DFT results

α-quartz SiO2 (P3221, No. 154), fluorine–nitrogen complex (F(i)–N(O)), charge -1, C1 symmetry by HSE06 at r2SCAN's lattice → mean N–Si distance (defect N to 2 Si neighbours) 1.712 Å, length of the defect's F-Si bond 1.715 Å
MoI/Mo(321) by optB88-vdW//rev-vdW-DF2 (remark: the same calculation in rev-vdW-DF2 missed its lab check; some starts fell apart, so it may be short-lived) → ΔEf (vs. Mo(s), HI(g), H2(g)) -2.27 eV
amorphous InGaZnO4, O atom (neighbours Zn at 1.96 Å (which has 5 O), Zn at 2.01 Å (4 O), In at 2.11 Å (5 O), Ga at 2.18 Å (5 O); 3.49 Å from the defect) at an O vacancy holding one H (charge 0; as H on metal; the missing O was bonded to 2 In, 1 Ga and 1 Zn; nearest metals Ga at 2.1 Å, In at 2.2 Å, Zn at 2.3 Å, In at 2.3 Å and Zn at 3.3 Å) by r²SCAN (remark: a learned potential made the glass; the structure isn't a minimum in HSE06; it may ionize in a larger cell; this form is never the stable one in HSE06) → Ns↑ − Ns↓ in the atom's PAW sphere 0.009 electrons, p component of the local spin magnetization in the PAW sphere 0.061 electrons
gas-phase reaction Al(CH3CH(CH3)O)(CH3)2 + Si(OCH3)(OSiH3)3 → Al(CH3CH(CH3)O)(CH3O)(CH3) + Si(CH3)(OSiH3)3, second reactant: a molecular model of a methoxy group; surface modeled: silica by transition-state theory with Eckart tunneling on ωB97M-V//ωB97X-D3(BJ) (remark: not checked against measurements) → log10 of the per-collision reaction probability at 100 °C in the high-pressure limit -12.8, log10 of the per-collision reaction probability at 200 °C in the high-pressure limit -12.2, log10 of the per-collision reaction probability at 300 °C in the high-pressure limit -11.7, log10 of the per-collision reaction probability at 400 °C in the high-pressure limit -11.3
the gas-phase dissociative ionization e⁻ + Ta(SiMe3)Cl4 → Ta(SiMe3)Cl3 + Cl⁺ + 2 e⁻ by B2GP-PLYP-D3(BJ)//ωB97X-D3(BJ) (remark: not checked against measurements) → thermodynamic threshold energy at 0 K 16.90 eV
Si2N2O (Cmc21, No. 36), copper-for-silicon substitution (Cu(Si)), charge +1, spin 2, about C1 symmetry, nucleus: N with 2 Si at 1.74 to 1.75 Å and 1 Cu at 1.97 Å, 1.97 Å from the atom with the most spin by HSE06 → principal component of A(¹⁴N) with the smallest absolute value 1.34 MHz, ¹⁴N A-tensor eigenvalue of intermediate magnitude 5.06 MHz, ¹⁴N HFC tensor principal value of greatest magnitude 29.5 MHz, core spin-polarisation contribution to the ¹⁴N Fermi contact term -10.2 MHz
oxygen interstitial near the heterointerface of an amorphous Al2O3 film on amorphous InGaZn4O7, 2.3 Å into the amorphous Al2O3 from interface 2, bonded to 3 Al at charge 0, bonded to 3 Al at charge -2, Fermi level at the VBM of amorphous InGaZn4O7, against O2 molecules by r²SCAN (remark: one site in one model; the defect moves or rebonds away from this site; not converged with the cell's size; not checked against measurements) → formation energy (q = -1) 1.26 eV, formation energy (q = -2) 1.87 eV
the reaction SiBrCH3* → CH3* + SiBr* on Si-terminated Mo3Si(110) by optB88-vdW//rev-vdW-DF2 (remark: not checked against measurements) → ΔEr (each adsorbed species calculated separately) 0.33 eV
reaction Rh(cod)(Cp)* → Rh(cod)* + (Cp)* on Rh(111) precovered with 10.2 H per nm², 1.57 nm² cell, cod: 1,5-cyclooctadiene by RPBE//rev-vdW-DF2 (remark: the saddle is mainly another motion than the bond's breaking; the reactant is unbound in this method, so this means little) → energy barrier for the surface reaction from the adsorbed initial state 0.79 eV
V_O near the m-HfO2(001)/a-SiO2 interface, 2.2 Å into the amorphous SiO2 from interface 1, total charge 0, reaction: among the atoms of Si-Si + HF, a step that breaks Hf-F, O-Si, Si-F, Si-O and Si-H and forms Si-H and Si-F by RPBE (remark: one path at one site in one model; a more direct path may be much lower; not checked against measurements) → activation energy of the forward reaction 1.64 eV, reverse reaction barrier 0.37 eV
interstitial H in amorphous In-Ga-Zn oxide (In:Ga:Zn = 5:1:6), 162-atom sample no. 7 by DD-PBE0 + transition-state theory with r2SCAN prefactors (remark: a learned potential made the glass; the activation energy is too high, to judge by measurements) → activation energy of the defect diffusion coefficient, charge +1, 100–400 °C 1.10 eV, log10 of the Arrhenius prefactor of the diffusivity in cm²/s for charge +1 between 100 and 400 °C -1.6
w-AlN, zinc-for-aluminum substitution (Zn(Al)), charge -1, no free-carrier scattering, 1e20 defects/cm³, averaged over directions by PBEsol (partly with r2SCAN force constants) + T-matrix and Boltzmann transport (remark: the same calculation in r2SCAN missed its lab check on dopants that give free carriers; the defect's scattering is probably a little low) → drop in κ_lat at room temperature 52 %, defect-induced thermal resistivity at room temperature 3.4 m K/kW
interstitial H near the SiO2/Si(111) interface, 5.3 Å into the amorphous SiO2 from interface 2, bonded to 1 O at charge +1, bonded to 1 Si at charge -1 by HSE06 (remark: one site in one model; this method missed its lab check) → Et − Ev (+1/-1), Si 1.12 eV, CTL (+1/-1) depth below the Si CBM 0.01 eV, Fermi level above the amorphous SiO2 VBM at which charge states +1 and -1 have equal formation energy 4.70 eV, (+1/-1) charge transition level below the CBM of amorphous SiO2 2.77 eV
an isolated pair of neutral V and Lu atoms, lowest electronic state found, head-on collision, by centre-of-mass energy by scalar-relativistic ωB97M-V (remark: not checked against measurements) → minimum interatomic separation R_min in a collision at 1000 eV 0.616 Å, minimum interatomic separation R_min in a collision at 3000 eV 0.4431 Å
SiO2 on the polar faces of 4H-SiC (model 4), C atom (bonded to 3 C at 1.63 to 1.64 Å and 1 Cl at 1.79 Å; bonded to the added Cl; 0.9 Å into the 4H-SiC from the interface at the Si face (0001) of 4H-SiC) at a C dangling bond (backed by three C, a C on a Si site of the top layer) with added Cl (charge 0; at the interface at the Si face (0001) of 4H-SiC) in a stack by PBEsol ΔSCF on HSE06 geometries (remark: atoms' shifts narrowly missed their lab check; one small model of the interface) → C 1s BE shift vs. the same atom without the defect 1.29 eV, C 1s binding-energy shift excluding final-state screening, vs. the same atom with no defect 1.52 eV, final-state contribution to the C 1s core-level shift relative to the same atom without the defect -0.23 eV
Mo substituting on the Si site at the (211) twin interface in C11b-type MoSi2, substituting for Si 0.7 Å from the boundary plane, one antisite atom per 0.85 nm² by r²SCAN (remark: not checked against measurements) → E_seg vs. substitutional solute in bulk MoSi2 (E_seg < 0: segregation favored) -2.00 eV